At the r2SCAN+rVV10 level, orthorhombic Ga2 O5 Sn2 (space group Pnma, no. 62) shows a total magnetic moment per atom of 0.00 Bohr magnetons per atom. At the r2SCAN+rVV10 level, ScCr3Te6 (space group P-31c) shows a total magnetic moment per atom of 0.90 Bohr magnetons per atom. According to r2SCAN+U, monoclinic Mo1 O4 Sr2 (space group P21/c, no. 14) has a total magnetic moment per atom of 0.29 Bohr magnetons per atom. At the r2SCAN+rVV10 level, orthorhombic Br1 F1 (space group Cmc21, no. 36) shows a total magnetic moment per atom of 0.00 Bohr magnetons per atom. According to r2SCAN+U, BeMnO2 (space group Pna21) has a total magnetic moment per atom of 0.00 Bohr magnetons per atom. At the r2SCAN meta-GGA level, BaGe2NbN5 (space group P-62c) shows a total magnetic moment per atom of 0.00 Bohr magnetons per atom. According to r2SCAN meta-GGA, Hf6Nb2Mn11 (space group P-6m2) has a total magnetic moment per atom of 0.00 Bohr magnetons per atom. According to r2SCAN meta-GGA, rhombohedral Mg1 Ni1 O3 (space group R-3, no. 148) has a total magnetic moment per atom of 0.00 Bohr magnetons per atom.